In experiments on unstrained MoN (hexagonal, ordered, P63mc), the band gap is 0 eV (a metal, no gap). According to rev-vdW-DF2, δ-MoN (P63mc) (-1.5% biaxial strain in the (0001) plane) has a calculated band gap of 0.00 eV.

At the LDA level, ordered LiTa0.5Nb0.5O3 (No. 148) ((0001)-plane biaxial strain: +3.6%, cell clamped out of plane) shows a strain energy per atom of 26.20 meV per atom and an average in-plane normal stress (+ tensile, − compressive) of 10.41 GPa.

According to PBEsol, ordered CdTe0.5Se0.5 (No. 115) ((110)-plane biaxial strain: -3.6%, cell clamped out of plane) has an average electron effective mass of 0.06 m_e.

According to PBEsol, KVOS (No. 25) (keeping the KVOSe lattice) has a mean nearest-neighbour distance of 2.205 Å and an avg. NN distance at the S site (2 neighbors) of 2.369 Å.

At the r2SCAN level, an isolated sheet of ordered MoS1.5Se0.5 (remark: doubtful) shows an ionization potential of 5.73 eV.

At the PBE level, AuInSe2 (I4/mcm) (remark: doubtful) shows a density of states within about 0.2 eV of the Fermi energy of 0.189 states/eV per atom.

According to SevenNet-0 (machine-learned potential), Ti2NF2Cl (No. 47) has a lowest zone-center optical phonon frequency (negative if imaginary) of 104.3 cm^-1.

At the MACE-MPA-0 (machine-learned potential) level, Ca3Cd8 (No. 229) shows an average volume per atom of 26.3 A^3/atom.